Computed values

compound & space group & system & theory & result \\
\hline
Zr4Ta2C5 & C2/m & (010) surface, 9.7 Å film & r²SCAN & work function Φ 3.16 eV \\
PdNiGeSi & Pmc21 & (010) surface, 5.9 Å film & r²SCAN & E_surf 1.68 J/m^2 \\